First-principles data

compound  symmetry  system  functional  remark  result
reaction Mo(N(CH3)2)4(NH2)* → Mo(N(CH3)2)3(NH2)* + N(CH3)2* on Mo/N-terminated β-Mo2N(001)  -  -  harmonic transition-state theory on r²SCAN+rVV10//rev-vdW-DF2  the same calculation in rev-vdW-DF2 missed its lab check on barriers; may include the slab's own magnetism  log10 k_fwd (s⁻¹) at 200 °C 10.1; log10 k_fwd (s⁻¹) at 300 °C 10.6; log10 k_fwd (s⁻¹) at 400 °C 10.9; lg(k_rev/s⁻¹) at 300 °C, site-normalised, unit coverages 4.3
m-hafnium oxide  -  C_O–N_O pair, charge +1, on the O site with 3 Hf at 2.04 to 2.14 Å, atom: C with 1 N at 1.30 Å and 4 Hf at 2.31 to 2.84 Å, part of the defect  PBEsol ΔSCF on r²SCAN geometries  such values missed their lab check  ΔEB(C 1s) relative to C_i (q = +4) -7.31 eV
pristine W(110)  -  reaction MoO2Cl2 → MoO2Cl* + Cl* at a full inhibitor layer of trimethoxy(propyl)silane (bound by Si(nPr)(OMe)3 → SiC5H13O2* + CH2O* + ½ H2; 2.0 per nm²), less one molecule per cell,, 1.48 nm² supercell, gas pressure 10 Pa  transition-state theory on optB88-vdW//r²SCAN+rVV10  not checked against measurements; a higher saddle may lie on the way; from a constrained structure, not a true saddle; the reference layer relaxed to a lower form; with estimated vibrations  log kb (base 10, backward reaction, s⁻¹) at 400 °C 10.4; log10 γ (γ = reaction probability per collision) at 400 °C 0.0
4H-silicon carbide  P63mc  Se_Si–V_Si pair, in the energetically most favorable arrangement on its migration route  HSE  a rival form or path lies close; not checked against measurements  relaxation volume at charge +1, Fermi level at the top of the valence band -5.8 Å^3; Ω_rel for q = +1 with EF at the conduction-band minimum -5.4 Å^3
Si–Si bond scission by H2F3⁻ in water for the silicon model cluster Si(SiH3)2(OH)–SiH3  -  associative pathway, 3 additional explicit waters, etchant concentration 1 mol/L  ωB97M-V/SMD//B3LYP-D4  this method missed its lab check  ΔGRC relative to isolated reactants (T = 25 °C) 19.4 kJ/mol; ΔG‡(TS1) relative to separated reactants (Si–F formation + 2 H transfers, 25 °C) 56.2 kJ/mol; Gibbs free energy of the first intermediate (adduct) relative to the separated reactants at 25 °C 41.2 kJ/mol; ΔG(TS2) vs. separated reactants (Si-Si breaks, H transfer, 25 °C) 77.0 kJ/mol; ΔG of the second intermediate vs. separated reactants (bond broken, new group bound to the center, 25 °C) 67.6 kJ/mol; G(product complex) − G(separated reactants) at 25 °C -79.0 kJ/mol
O2 adsorbed on bare C54-TiSi2(001)  -  coverage 0.64 per nm², intact  r²SCAN+rVV10  the thin slab distorts; the surface is metastable, as it has a lower form; at best metastable, as a reacted form is lower in r2SCAN+rVV10  total Bader charge summed over the adsorbate atoms, net of nuclear charge -1.42 e; ΔWF on adsorption 0.28 eV; absolute Hirshfeld spin moment of the adsorbate 0.00 Bohr magnetons
supported Cu_6 cluster on bare InP(110)  -  not reacted with the substrate  HSE06+D3(BJ)//r²SCAN+rVV10  the same calculation in r2SCAN+rVV10 missed its lab check; may include a change of the surface itself; an atom lies within the surface; rests on an intact structure that is metastable against reacting with the surface; the program warned about an electronic state; the flat form isn't level  energy of the heaped or upright form less the flat-lying form -0.28 eV
2×1-reconstructed Si(001), otherwise H-terminated  -  reaction SiH3Cl(g) → SiH3* + Cl* (dissociative adsorption; SiH3 goes to the Ge atom and Cl to the Si atom) at neighbouring atoms of two dimers in one row (bare Si and bare Ge), A = 2.36 nm² per surface cell  transition-state theory on rev-vdW-DF2//r²SCAN+rVV10  r2SCAN+rVV10 missed its lab check on barriers  log10 of the number of barrier crossings per second per free site from the gas at 1 Torr, 400 °C 4.0; log10 of the number of barrier crossings per second per free site from the gas at 1 Torr, 600 °C 3.6; log10 of the number of barrier crossings per second per free site from the gas at 1 Torr, 800 °C 3.4; log10 of the number of barrier crossings per second per free site from the gas at 1 Torr, 1000 °C 3.3; log10[k(400 °C)/s⁻¹], starting from the adsorbed state 10.3; log10[k(600 °C)/s⁻¹], starting from the adsorbed state 10.9
fcc Cu(110) capped with a thin melt-quenched TaN layer  -  44×10¹⁸ atoms/m² layer, arithmetic mean of 2 samples, lateral supercell area 108 Å²  PBEsol + Boltzmann transport  the same calculation in r2SCAN missed its lab check; a learned potential made the layer  1 - p (0 for a specular surface) 0.982; surface-scattering contribution to the resistivity–thickness product per surface, thick-film limit, averaged over current directions 12.87 μΩ cm nm; excess resistivity × film thickness per surface, thick-film limit, for current flow along [1-10] 12.46 μΩ cm nm; excess resistivity × film thickness per surface, thick-film limit, for current flow along [001] 13.28 μΩ cm nm
dissociation of adsorbed CH2NC into adsorbed CHNC and H on Ir(111)  -  -  RPBE//rev-vdW-DF2  not checked against measurements  energy change of the surface reaction, each species adsorbed on its own 0.40 eV
InGaZnO4 in the amorphous phase  -  O atom (bonded to 2 In and 1 Ga; 3.97 Å from the defect) at an O vacancy (charge 0; the missing O was bonded to 3 In and 1 Ga; nearest metals In at 1.9 Å, In at 2.0 Å, In at 2.5 Å, Ga at 2.5 Å and Ga at 2.9 Å)  LAK on r²SCAN geometries  such values missed their lab check; a learned potential made the glass  nuclear quadrupole coupling constant C_Q of ¹⁷O 4.78 MHz
gaseous GaMeEt  -  name: ethyl(methyl)gallium  PBE0-D3(BJ)//ωB97X-D3(BJ)  not checked against measurements  IE_v 6.88 eV; adiabatic ionization energy 5.83 eV; EA_vert 0.53 eV; adiabatic electron affinity (AEA) 0.91 eV; anion VDE 1.18 eV
dissociation of adsorbed CH2N into adsorbed CH2 and N on Mo(110)  -  -  rev-vdW-DF2  this method missed its lab check  forward activation barrier from the adsorbed reactant 0.96 eV
free-standing α-Al2O3(01-12) slab (corundum, R-3c) with 14 cation layers  -  4.8 x 4.8 x 13.0 Å reference cell for hkl, uncovered surfaces  r²SCAN+rVV10  not checked against measurements  average bond length in cation layer 7 from the surface (averaged over both surfaces) 1.898 Å
the aqueous cleavage of the Ge-F bond of [GeF5-F]²⁻ by OH⁻  -  3 further explicit waters, etchant at 1 mol/L, dissociative path  ωB97M-V/SMD//B3LYP-D4  this method missed its lab check; continuum solvation is poor at so high a charge; rough, as its top isn't a saddle  ΔG‡ at 25 °C (maximum rise in G from the reactants or any prior minimum) 142.7 kJ/mol; log₁₀(k_TST/s⁻¹) per bond (25 °C, [etchant] = 1 M) -12.2; base-10 logarithm of the second-order rate constant per bond in L/(mol·s) from the Eyring equation at 25 °C and infinite dilution -12.2
beta-Si3N4  P63/m  interstitial Fe, charge 0, spin 1, about S6 symmetry, nucleus: Si with 4 N at 1.73 to 1.75 Å, 2.77 Å from the atom with the most spin, mean of 6 alike  DD-PBE0 on HSE06 geometries  the isotropic part lacks core polarization  A_iso(²⁹Si) 1.51 MHz; anisotropic ²⁹Si hyperfine constant b (A∥ = a + 2b) -0.47 MHz
gaseous BCl3(NH3)  -  name: amminetrichloroboron  CCSD(T)//ωB97X-D3(BJ)  not checked against measurements; the ion is at best metastable  vertical photodetachment energy of the anion (loosely associated fragments) 1.98 eV
V2N  P-31m  Co on V's site, rich limits set by the pure elements or spontaneous vacancies, ignoring other compounds  r²SCAN  not checked against measurements  dissolution energy of Co from bulk Co (V-rich) 2.12 eV; dissolution energy of Co from bulk Co (N-rich) 0.48 eV
twofold-coordinated N with a dangling bond (bonded to two Si) near the Si3N4/Si(001) interface  -  interface 1, 0.7 Å on the Si side, Fermi level at the Si valence-band top, referenced to H2 molecules  HSE  one site in one model; not checked against measurements  formation energy in charge state +1, referenced to the H-passivated site 1.93 eV; formation energy in charge state -1, referenced to the H-passivated site 1.98 eV
formation of [Al(SO4)(H2O)5]⁺ and H2O from [Al(H2O)6]³⁺ and SO4²⁻ in aqueous solution  -  ligand, in any protonation state: sulfate  DLPNO-CCSD(T)/CBS//B3LYP-D4 plus ωB97M-V/SMD solvation with no outer waters  the same calculation in ωB97M-V/SMD missed its lab check; the method's mean absolute error on like measurements is 9.5 log units  log10 of the stability constant at 25 °C 18.0
gaseous RhBr4  -  name: rhodium tetrabromide  ωB97M-V//ωB97X-D3(BJ)  a ground state's spin is unsure  weight of Rh-centered 4d orbitals in the relaxed anion's excess-electron orbital 59 %; weight of Br-centered 4p orbitals in the relaxed anion's excess-electron orbital 41 %; root-mean-square (RMS) radius of the orbital occupied by the extra electron in the geometry-optimized anion 1.9 Å
strontium-doped Hf0.5Zr0.5O2 in the polar Pca2_1 phase, Sr on 3.12% of cation sites with compensating V_O on 1.56% of O sites  -  (001) film, -3% biaxial strain, one Zr16Hf15SrO63 SQS  LDA  not checked against measurements  a-axis length 5.051 Å; b lattice parameter 4.853 Å; c-axis lattice parameter 5.151 Å
amorphous SiO2 with 4.1 OH per nm²  -  reaction O-H* + SiCl4 → O-SiCl3* + HCl, 1.45 nm² cell  optB88-vdW//r²SCAN+rVV10  r2SCAN+rVV10 missed its lab check on barriers; one patch of a glass that a learned potential made; the slab has a lower form  apparent activation energy relative to the separated reactants 0.48 eV
amorphous 3:2:1 indium-gallium-zinc oxide  -  O atom (bonded to 1 In and 2 Ga; 2.97 Å from the defect) at interstitial H (charge +1; as a hydroxyl; nearest metals Ga at 2.4 Å, Ga at 2.7 Å, In at 2.8 Å, Ga at 3.1 Å and Ga at 3.4 Å)  HSE06 on r²SCAN geometries  such values missed their lab check; a learned potential made the glass  nuclear quadrupole coupling constant C_Q of ¹⁷O 6.25 MHz
free-standing (110) slab of polar orthorhombic (Pca21) Hf0.5Zr0.5O2 with 8 cation layers  -  alternating hafnium and zirconium planes, polar along c, strained +1.5% in both in-plane directions, both faces bare  HSE06 on r²SCAN+rVV10 geometries  this method missed its lab check; the k-mesh can miss a band edge  ionisation potential from the bulk valence band maximum averaged over the two faces 6.83 eV
4-monolayer-thick MoSe2 film stacked AbA/BcB/AbA/BcB from bottom to top  -  bottom-up stacking notation, uppercase anions, clamped-ion calculation with symmetric dual-gate doping and 300 K carriers, vacuum potentials extrapolated to the plane halfway between the outermost atoms and taken as top minus bottom  r²SCAN+rVV10  this method missed its lab check  electrostatic potential jump at a sheet electron density of 3×10¹³ cm⁻² -20.8 mV
amorphous In-Ga-Zn oxide (In:Ga:Zn = 1:1:4)  -  In atom (bonded to 4 O; to 5 O without the defect; 1.60 Å from the defect) at an O vacancy (charge +2; the missing O was bonded to 1 In and 3 Zn; nearest metals In at 1.6 Å, Zn at 2.5 Å, Zn at 2.5 Å, Zn at 2.7 Å and Ga at 3.0 Å)  r²SCAN  such values missed their lab check, which had only other elements; a learned potential made the glass  ¹¹⁵In quadrupolar coupling constant C_Q 243 MHz; asymmetry ηQ of the quadrupole coupling tensor 0.15
adsorbed Si2 on the Ru/Si-terminated (110) surface of CsCl-type RuSi  -  -  rev-vdW-DF2  this method missed its lab check  formation energy (reference species: SiH4(g), H2(g)) -0.48 eV
pristine Ru(0001)  -  tetrakis(dimethylamido)titanium adsorbed on a full inhibitor layer of bis(dimethylamino)dimethylsilane (bound by SiMe2(NMe2)2 → SiC6H17N2* + ½ H2; 1.9 per nm²), less one molecule per cell,, A = 1.57 nm² per cell  r²SCAN+rVV10  it binds more strongly between the inhibitors  nearest-neighbor distance from the molecule's H to surface Ru 2.28 Å; vertical distance of the precursor's Ti above the undisturbed layer's highest heavy atom 0.6 Å; q_Bader of the adsorbed molecule -0.05 e
the gas-phase reaction Mo(CO)5(PMe3) → Mo(CO)5 + PMe3  -  -  a collision-limit estimate on r²SCAN-D4//PBE0-D3(BJ)  not checked against measurements  log10(k∞,max/s⁻¹) at 200 °C -3.2; log10(k∞,max/s⁻¹) at 300 °C 0.5; log10(k∞,max/s⁻¹) at 400 °C 3.1
2-atom W cluster on CH3-terminated Si(111), with one CH3 per top-layer Si atom  -  lowest-energy geometry found, no chemical reaction with the support  HSE06+D3(BJ)//r²SCAN+rVV10  the same calculation in r2SCAN+rVV10 missed its lab check; rests on an intact structure that is metastable against reacting with the surface  cluster binding energy per atom vs. separated adatoms on the surface (positive = bound) 1.70 eV; energy to remove one atom from the cluster as an isolated adatom 3.40 eV
gas-phase dissociation GeH2(thf)⁺ → GeH2 + THF⁺  -  thf: tetrahydrofuran  ωB97M-V//ωB97X-D3(BJ)  not checked against measurements  energy change on dissociation at 0 K 2.90 eV